We ran r2SCAN on Li3LaSb2 (space group P-3m1) (element: Sb) and found that its isomer shift range δ_max − δ_min over the ¹²¹Sb sites is 0.00 mm/s and its ¹²¹Sb quadrupole coupling constant is 0.57 mm/s.